DFT results

Ga2PSb (P3m1), P3m1 order with 38% unlike pairs by SevenNet-0 (machine-learned potential) → E − E(P3m1 order, 25% unlike pairs) 0.968 meV atom⁻¹
GaAlN2 (P3m1), P3m1 order with 38% unlike pairs by r²SCAN → E − E(P3m1 order, 25% unlike pairs) 0.512 meV atom⁻¹